Simulation summary

Mg4AgIn5, (110) film, about 9 Å thick by r²SCAN (remark: doubtful) → density of states within about 0.2 eV of the Fermi level 0.454 states/eV per atom
tetragonal Ag2GaBO4(100) slab (I-4), 9.7 Å thick film by HSE03 → calculated band gap 2.0 eV
V4MoIr5 (P4/mmm), (101) surface, 8.1 Å film by GGA-PBEsol → calculated band gap 0.0 eV
cubic Ba2TiSnO6 (Fm-3m), F-on-O substitution (F_{O}), 1 in every 24 substituted by GGA-PBEsol (remark: doubtful: the cell isn't fully relaxed) → calculated widest gap near the Fermi level 2.667 eV, calculated gap between filled and empty levels 0.000 eV
tetragonal ZrNiSi(001) slab (P4/nmm), 12.7 Å thick film by GGA-PBEsol → work function 3.1 eV
tetragonal Sr2Zr2Sb2OF2 (I4/mmm), neutral Sr vacancy (V_{Sr}), 36 atoms/cell by optB88-vdW → density of states within about 0.4 eV of the Fermi level 0.307 states/eV per atom
trigonal Hf5Si4 (P-31m), neutral interstitial O atom (O_{i}), Si-rich case, periodic cell with 54 atoms by SevenNet-l3i5 (machine-learned potential) → defect formation energy -2.5 eV
In7GaP3As5 (P1), neutral As-on-In antisite (site 6 of 7), 32-atom cell, from the pure elements by r2SCAN+D3(BJ)+SOC → defect formation energy 2.2 eV
rhombohedral BaO2F (R3m), P-on-O substitution (P_{O}) (4-fold site), 1 in every 16 substituted by r²SCAN → mean distance from the doped site to its nearest neighbour 1.492 Å, change in volume per atom 6.094 %
monoclinic BaScCuSe3 (P21/m) by LDA (remark: doubtful: it includes the strain energy of another functional's geometry) → energy of formation -1.6 eV per atom
Ti6Al2O (Fm-3m), neutral O vacancy, 36-atom cell, from the pure elements by SCAN+rVV10 (remark: doubtful: it includes the strain energy of another functional's geometry) → defect formation energy 6.3 eV
tetragonal SrMgAgSn2(100) slab (I-4m2), 9.2 Å thick film by GGA-PBEsol → work function 3.6 eV
monoclinic Zn25Cd2 (C2/m), two solute atoms near each other by r2SCAN+D3(BJ)+SOC (remark: doubtful: it includes the strain energy of another functional's geometry) → interaction energy of the pair (negative for attraction) 0.016 eV
BeZn2Te3, (100)-oriented film, parent-cubic {110} orientation, thickness of about 8 Å, with replacement of the outermost tellurium by sulfur by GGA-PBEsol → calculated band gap 1.4 eV
tetragonal LaPdGeN (P4/nmm), O-on-N substitution (O_{N}), 1 in every 8 substituted by r²SCAN → substitution energy -2.4 eV
tetragonal TaNb2Al (P4/mmm) by optPBE-vdW (remark: doubtful: it includes the strain energy of another functional's geometry) → energy of formation -0.2 eV per atom